DFT results

With HSE06, we obtain for a neutral Cd antisite on the Zn site (Cd(Zn)) (site 1 of 2) in Zn₂Hg₃CdS₆ [Cm] (36-atom supercell, elemental reference states) (remark: doubtful: it includes the strain energy of another functional's geometry) a defect formation energy of 0.34 eV.
Calculations on a neutral La-on-Tl antisite (site 1 of 2) in LaScTl2Se4 [P2/m] (32-atom cell, from the pure elements) with PBEsol yield a defect formation energy of -1.32 eV.
Calculations on a neutral Na antisite on the K site (Na(K)) in Ta₂NaKO₆ [Amm2] (40-atom supercell, elemental reference states) with MACE-MPA-0 (machine-learned potential) (remark: doubtful) yield a defect formation energy of 0.13 eV.
Calculations on a neutral In vacancy (V(In)) (site 5 of 5) in GaIn₅P₄Sb₂ [P3m1] (36-atom supercell, elemental reference states) with PBEsol yield a defect formation energy of 1.27 eV.
Calculations on a neutral Nb vacancy in TaNbO5 [C2] (28-atom cell, from the pure elements) with HSE06 (remark: doubtful: it includes the strain energy of another functional's geometry) yield a defect formation energy of 13.51 eV.
With PBEsol, we obtain for neutral interstitial O (Oᵢ) in InZn₂Mg₅ [Fmmm] (32-atom supercell, elemental reference states) a defect formation energy of -4.20 eV.
With LDA, we obtain for a neutral Zr vacancy (next to 1 Y, 4 Zn and 8 Zr) in YZr2Zn [P4mm] (32-atom cell, from the pure elements) (remark: doubtful: it includes the strain energy of another functional's geometry) a defect formation energy of 2.16 eV.
With LDA, we obtain for a neutral Ni-on-Se antisite in NiSe2V2O10 [P-1] (30-atom cell, from the pure elements) (remark: doubtful: it includes the strain energy of another functional's geometry) a defect formation energy of 0.95 eV.
Calculations on a neutral Pd vacancy (V(Pd)) (12-fold site) in Cu₂Pd₆Ge [P6̄2m] (27-atom supercell, elemental reference states) with PBEsol yield a defect formation energy of 1.46 eV.
With vdW-DF-C09, we obtain for a neutral Mg vacancy (V(Mg)) (site 1 of 3) in BiRh₆Mg₅ [C2/m] (36-atom supercell, elemental reference states) (remark: doubtful: it includes the strain energy of another functional's geometry) a defect formation energy of 3.39 eV.
With SevenNet-l3i5 (machine-learned potential), we obtain for a neutral C vacancy (V(C)) (site 1 of 2) in Ge₆C [R3m] (C-rich limit, 42-atom supercell) a defect formation energy of -2.51 eV.
Calculations on a neutral Mg antisite on the Al site (Mg(Al)) in AlY₂MgN [P4/mmm] (40-atom supercell, elemental reference states) with PET-OMAD-S (machine-learned potential) yield a defect formation energy of 1.13 eV.